crystal  space group  method  wavelength (dip in reflectance) [nm]  reflectance (dip in reflectance) [%]
orthorhombic MgRuP  #62  DFT (r2SCAN)  540  42
orthorhombic CaLaIrCu  #38  DFT (r2SCAN)  420  40
orthorhombic Sr3Al11  #71  DFT (r2SCAN)  670  61
hexagonal Ba5SrIn3  #193  DFT (r2SCAN)  510  41
Zr6Sn2Si  P-62m  DFT (r2SCAN)  520  38
orthorhombic Na4AuTl  #69  DFT (r2SCAN)  700  64
AuAl7  Fm-3m  DFT (r2SCAN)  560  80
tetragonal Sr2In7Ga  #115  DFT (r2SCAN)  570  58